Computed values

crystal, case, theory, remark, proportion of the CBM wavefunction residing on As [%], CBM spin splitting (minority − majority) [eV]
2H-phase MoTe2 (P63/mmc) with 1.56% As-for-Te substitution (dopant concentration 4.1×10²⁰ cm⁻³), "bulk layered material, ordered neutral dopants, lattice constants fixed at pristine r2SCAN+rVV10 values, SOC neglected", TASK on r2SCAN+rVV10 geometries, not checked against measurements, 0.2, 0.005